Compound  Symmetry  System  Theory  Remark  Theoretical band gap [eV]  observed
nickel manganese selenide NiMn2Se4  Fd-3m, #227  -0.75% axial strain in the [001] direction  GGA-PBE  doubtful  0.00  -
face-centered cubic Ni  -  (111) in-plane biaxial strain of -0.5%  r²SCAN  -  0.00  unstrained Ni (Fm-3m): band gap = 0 eV (a metal, no gap)